First-principles data

NaGeO6I (space group P312, #149), -2% biaxial strain in the (0001) plane
functional: DFT (PBEsol)
lowest optical-branch frequency at the BZ center (negative for an imaginary mode): 151.5 cm^-1

Cu2Si (space group Immm, #71)
functional: DFT (PBEsol)
incompressibility: 153 GPa